Computed values

AlB5N6 (space group P-62m, No. 189) by optB86b-vdW → calculated band gap 3.77 eV
Pb2SSe5Sn2, 2D form by SCAN → D(E) averaged from about 0.4 eV below to about 0.4 eV above E_F 0.300 states/eV per atom